r2SCAN, of the electrons alone predicts that KN3 (potassium azide) (R-3m, no. 166) has a refractive index of 1.463 and a Δn of 0.358. Experimentally, KN3 (I4/mcm) has a size of the birefringence of 0.14 (at 589 nm, approximate value).